DFT results

gas-phase formation of SiH₂(OCH₃)₂ and HCl from SiH₂ClOCH₃ and CH₃OH by protonolysis; ωB97X-D3(BJ); reaction entropy change ΔS at 298 K and a pressure of 1 bar -23.6 J/(mol K); zero-point energy correction to the reaction enthalpy -9.4 kJ/mol
silyl-transfer reaction InCl₃ + Si₂Cl₆ → In(SiCl₃)Cl₂ + SiCl₄ in the gas phase; ωB97X-D3(BJ); reaction entropy change ΔS at 298 K and a pressure of 1 bar 7.2 J/(mol K); zero-point energy correction to the reaction enthalpy 0.5 kJ/mol
the gas-phase abstraction Rh(Me-amd)(CO)2 + F → Rh(CH3NC(CH2)NCH3)(CO)2 + HF, Me-amd: N,N'-dimethylacetamidinate; ωB97X-D3(BJ); reaction entropy change ΔS at 298 K and a pressure of 1 bar 13.1 J/(mol K); zero-point energy correction to the reaction enthalpy -11.3 kJ/mol
the gas-phase protolysis W((CH3)3CN)2(N(CH3)2)2 + N2H4 → W((CH3)3CN)2(N(CH3)2)(NH2NH) + HN(CH3)2; ωB97X-D3(BJ); reaction entropy change ΔS at 298 K and a pressure of 1 bar 10.9 J/(mol K); zero-point energy correction to the reaction enthalpy 1.0 kJ/mol
gas-phase abstraction Cu(Me-amd) + Cl → Cu(CH₃NC(CH₂)NCH₃) + HCl, Me-amd: N,N'-dimethylacetamidinate; ωB97X-D3(BJ); reaction entropy change ΔS at 298 K and a pressure of 1 bar 16.4 J/(mol K); zero-point energy correction to the reaction enthalpy -18.3 kJ/mol
gas-phase ligand exchange In(CH3)3 + Al(N(CH3)2)3 → In(N(CH3)2)(CH3)2 + Al(N(CH3)2)2(CH3); ωB97X-D3(BJ); reaction entropy change ΔS at 298 K and a pressure of 1 bar 5.9 J/(mol K); zero-point energy correction to the reaction enthalpy 0.5 kJ/mol
exchange reaction RuOF₄(g) + SiCl₄(g) → RuOClF₃(g) + SiCl₃F(g); ωB97X-D3(BJ); reaction entropy change ΔS at 298 K and a pressure of 1 bar 22.1 J/(mol K); zero-point energy correction to the reaction enthalpy 0.5 kJ/mol
exchange reaction IrCl₃(g) + AlH(CH₃)₂(g) → IrHCl₂(g) + Al(CH₃)₂Cl(g); ωB97X-D3(BJ); reaction entropy change ΔS at 298 K and a pressure of 1 bar -0.9 J/(mol K); zero-point energy correction to the reaction enthalpy 3.0 kJ/mol
gas-phase ligand exchange InCp + Al(CH3)3 → In(CH3) + Al(CH3)2Cp; ωB97X-D3(BJ); reaction entropy change ΔS at 298 K and a pressure of 1 bar 1.6 J/(mol K)
RuF₅ + (CH₃)₃CNH₂ → Ru((CH₃)₃CNH)F₄ + HF (protonolysis, gas phase); ωB97X-D3(BJ); reaction entropy change ΔS at 298 K and a pressure of 1 bar -42.3 J/(mol K); zero-point energy correction to the reaction enthalpy -5.2 kJ/mol
gas-phase ligand exchange Rh(acac)(cod) + AlH(CH3)2 → RhH(cod) + Al(acac)(CH3)2, acac: acetylacetonate, cod: 1,5-cyclooctadiene; ωB97X-D3(BJ); reaction entropy change ΔS at 298 K and a pressure of 1 bar 9.3 J/(mol K); zero-point energy correction to the reaction enthalpy 2.8 kJ/mol
gas-phase formation of WOF₂I₂ and HF from WOF₃I and HI by protonolysis; ωB97X-D3(BJ); reaction entropy change ΔS at 298 K and a pressure of 1 bar -11.2 J/(mol K); zero-point energy correction to the reaction enthalpy 5.7 kJ/mol
gas-phase oxidative addition Pt(CH₃)₂(cod) + N₂H₄ → Pt(CH₃)₂(NH₂)₂(cod), cod: 1,5-cyclooctadiene; ωB97X-D3(BJ) (remark: the path may end in a higher isomer of the product); reaction entropy change ΔS at 298 K and a pressure of 1 bar -163.1 J/(mol K); zero-point energy correction to the reaction enthalpy 1.5 kJ/mol
gas-phase protolysis Pt(MeCp)(CH3)F2 + HF → Pt(MeCp)F3 + CH4; ωB97X-D3(BJ); reaction entropy change ΔS at 298 K and a pressure of 1 bar -2.2 J/(mol K); zero-point energy correction to the reaction enthalpy 1.4 kJ/mol
gas-phase ligand exchange SiF4 + Al(N(CH3)2)3 → SiF3N(CH3)2 + Al(N(CH3)2)2F; ωB97X-D3(BJ); reaction entropy change ΔS at 298 K and a pressure of 1 bar 38.4 J/(mol K); zero-point energy correction to the reaction enthalpy 0.9 kJ/mol
gas-phase abstraction Cu(P(CH3)3)Cp + NH2 → Cu(P(CH2)(CH3)2)Cp + NH3; ωB97X-D3(BJ); reaction entropy change ΔS at 298 K and a pressure of 1 bar 13.0 J/(mol K); zero-point energy correction to the reaction enthalpy 3.0 kJ/mol
gas-phase formation of Ta(CH₃O)₃Br₂ and HBr from Ta(CH₃O)₂Br₃ and CH₃OH by protonolysis; ωB97X-D3(BJ); reaction entropy change ΔS at 298 K and a pressure of 1 bar -12.6 J/(mol K); zero-point energy correction to the reaction enthalpy -10.5 kJ/mol
gas-phase formation of ReClF₅ and HF from ReF₆ and HCl by protonolysis; ωB97X-D3(BJ); reaction entropy change ΔS at 298 K and a pressure of 1 bar 6.8 J/(mol K); zero-point energy correction to the reaction enthalpy 5.6 kJ/mol
gas-phase oxidative addition TaHCp2 + CH4 → TaH2(CH3)Cp2; ωB97X-D3(BJ); reaction entropy change ΔS at 298 K and a pressure of 1 bar -167.0 J/(mol K); zero-point energy correction to the reaction enthalpy 9.1 kJ/mol
exchange reaction CrO₂Cl₂(g) + AlI₃(g) → CrO₂ClI(g) + AlClI₂(g); ωB97X-D3(BJ); reaction entropy change ΔS at 298 K and a pressure of 1 bar 18.7 J/(mol K); zero-point energy correction to the reaction enthalpy -0.3 kJ/mol
abstraction reaction NbI₅ + CH₃ → NbI₄ + CH₃I in the gas phase; ωB97X-D3(BJ); reaction entropy change ΔS at 298 K and a pressure of 1 bar 8.9 J/(mol K)
gas-phase abstraction Sc(Me-amd)3 + CH3 → Sc(CH3NC(CH3)NCH2)(Me-amd)2 + CH4, Me-amd: N,N'-dimethylacetamidinate; ωB97X-D3(BJ); reaction entropy change ΔS at 298 K and a pressure of 1 bar -4.2 J/(mol K); zero-point energy correction to the reaction enthalpy 4.4 kJ/mol
gas-phase formation of Ta(OH)₃F₂ and HF from Ta(OH)₂F₃ and H₂O by protonolysis; ωB97X-D3(BJ); reaction entropy change ΔS at 298 K and a pressure of 1 bar -9.4 J/(mol K); zero-point energy correction to the reaction enthalpy -0.8 kJ/mol
gas-phase formation of B(CH₃)₂(NHNH₂) and CH₄ from B(CH₃)₃ and N₂H₄ by protonolysis; ωB97X-D3(BJ); reaction entropy change ΔS at 298 K and a pressure of 1 bar -22.9 J/(mol K); zero-point energy correction to the reaction enthalpy 1.6 kJ/mol